{"compound": "cubic SnCo₄Se₈", "space_group": "F4̄3m, cubic", "method": "r2SCAN", "C11 [GPa]": 94.1, "C12 [GPa]": 54.6, "C44 [GPa]": 43.0}
{"compound": "orthorhombic K₃B₃O₄(OH)₄·2H₂O", "space_group": "Cmc2₁, orthorhombic", "method": "r2SCAN", "C44 [GPa]": 9.4, "C55 [GPa]": 12.2, "C66 [GPa]": 19.3}
{"compound": "SrLaMgTaO6", "space_group": "Pc", "method": "r2SCAN", "C46 [GPa]": 1.9}
{"compound": "monoclinic SbO₂F", "space_group": "Cc, monoclinic", "method": "r2SCAN", "C44 [GPa]": 98.6, "C55 [GPa]": 116, "C66 [GPa]": 74.1, "C15 [GPa]": 62.7, "C25 [GPa]": -51.0, "C35 [GPa]": 26.6}
{"compound": "monoclinic ScLaGe₂O₇", "space_group": "C2, monoclinic", "method": "r2SCAN", "C44 [GPa]": 56.2, "C55 [GPa]": 72.3, "C66 [GPa]": 46.4, "C15 [GPa]": -1.6, "C25 [GPa]": 39.5, "C35 [GPa]": 18.9}
{"compound": "rhombohedral ZnSe", "space_group": "R3m, rhombohedral", "method": "r2SCAN", "C11 [GPa]": 107, "C12 [GPa]": 49.1, "C13 [GPa]": 37.0, "C33 [GPa]": 126, "C44 [GPa]": 24.9, "C14 [GPa]": 2.0}
{"compound": "rhombohedral Al₂Zn₃S₆", "space_group": "R3, rhombohedral", "method": "r2SCAN", "C11 [GPa]": 90.1, "C12 [GPa]": 34.2, "C13 [GPa]": 28.8, "C33 [GPa]": 124, "C44 [GPa]": 27.3, "C14 [GPa]": 0.0}
{"compound": "Mg2TaN3", "space_group": "Cmc21", "method": "r2SCAN", "C11 [GPa]": 229, "C12 [GPa]": 94.3, "C13 [GPa]": 96.2, "C22 [GPa]": 229, "C23 [GPa]": 111, "C33 [GPa]": 143}
{"compound": "tetragonal Pr₄K₅Si₄O₁₆F", "space_group": "I4̄, tetragonal", "method": "r2SCAN", "C11 [GPa]": 171, "C12 [GPa]": 63.7, "C13 [GPa]": 60.8, "C33 [GPa]": 172, "C44 [GPa]": 43.0, "C66 [GPa]": 36.0}
{"compound": "monoclinic IrSiS", "space_group": "P2₁, monoclinic", "method": "r2SCAN", "C46 [GPa]": -23.1}
{"compound": "monoclinic SnTi₃O₈", "space_group": "P2, monoclinic", "method": "r2SCAN", "C11 [GPa]": 321, "C12 [GPa]": 170, "C13 [GPa]": 175, "C22 [GPa]": 311, "C23 [GPa]": 136, "C33 [GPa]": 375}
{"compound": "monoclinic Al₄MnZnSe₈", "space_group": "C2, monoclinic", "method": "r²SCAN and HSE06", "C44 [GPa]": 34.9, "C55 [GPa]": 16.1, "C66 [GPa]": 35.1, "C15 [GPa]": -1.3, "C25 [GPa]": 0.0, "C35 [GPa]": 1.3}
{"compound": "tetragonal AlInZnSe₄", "space_group": "I4̄, tetragonal", "method": "r²SCAN+rVV10 and r²SCAN", "C16 [GPa]": 1.5}
{"compound": "monoclinic NiP₂O₇", "space_group": "P2₁, monoclinic", "method": "r²SCAN+U", "C11 [GPa]": 196, "C12 [GPa]": 55.4, "C13 [GPa]": 57.9, "C22 [GPa]": 134, "C23 [GPa]": 72.2, "C33 [GPa]": 138}
{"compound": "monoclinic Ga₄MnZnSe₈", "space_group": "C2, monoclinic", "method": "r²SCAN+rVV10 and PBEsol+U", "C11 [GPa]": 79.8, "C12 [GPa]": 36.5, "C13 [GPa]": 14.4, "C22 [GPa]": 68.3, "C23 [GPa]": 36.6, "C33 [GPa]": 79.8}
{"compound": "monoclinic Nb₃InO₉", "space_group": "P2₁, monoclinic", "method": "r2SCAN", "C44 [GPa]": 25.0, "C55 [GPa]": 99.5, "C66 [GPa]": 14.8, "C15 [GPa]": -13.2, "C25 [GPa]": -4.7, "C35 [GPa]": -35.4}
{"compound": "α-K₂Te₂", "method": "r²SCAN+rVV10 and r²SCAN", "C11 [GPa]": 25.8, "C12 [GPa]": 14.1, "C13 [GPa]": 8.0, "C33 [GPa]": 26.9, "C44 [GPa]": 8.7}
{"compound": "La4As2O3S6", "space_group": "Iba2", "method": "r2SCAN", "C11 [GPa]": 77.1, "C12 [GPa]": 42.5, "C13 [GPa]": 27.2, "C22 [GPa]": 59.2, "C23 [GPa]": 22.5, "C33 [GPa]": 104}
{"compound": "trigonal GaInBaF₆", "space_group": "P3m1, trigonal", "method": "r2SCAN", "C11 [GPa]": 87.7, "C12 [GPa]": 46.8, "C13 [GPa]": 29.2, "C33 [GPa]": 54.5, "C44 [GPa]": 19.6, "C14 [GPa]": -1.5}
{"compound": "monoclinic VP₂O₇", "space_group": "P2₁, monoclinic", "method": "r²SCAN+U and HSE06", "C46 [GPa]": -22.2}
{"compound": "orthorhombic CaO₃", "space_group": "Aea2, orthorhombic", "method": "r2SCAN", "C11 [GPa]": 97.2, "C12 [GPa]": 82.2, "C13 [GPa]": 54.8, "C22 [GPa]": 128, "C23 [GPa]": 67.5, "C33 [GPa]": 114}
{"compound": "MgCdZn2O4", "space_group": "I-42m", "method": "r2SCAN", "C11 [GPa]": 160, "C12 [GPa]": 123, "C13 [GPa]": 120, "C33 [GPa]": 144, "C44 [GPa]": 55.9, "C66 [GPa]": 59.0}
{"compound": "monoclinic ZnBaB₂O₅", "space_group": "C2, monoclinic", "method": "r2SCAN", "C11 [GPa]": 129, "C12 [GPa]": 39.7, "C13 [GPa]": 53.6, "C22 [GPa]": 160, "C23 [GPa]": 34.0, "C33 [GPa]": 59.5}
{"compound": "monoclinic Ga₄BaSe₇", "space_group": "Pc, monoclinic", "method": "r²SCAN+rVV10 and r²SCAN", "C44 [GPa]": 7.9, "C55 [GPa]": 21.5, "C66 [GPa]": 18.7, "C15 [GPa]": 0.1, "C25 [GPa]": 0.5, "C35 [GPa]": -0.1}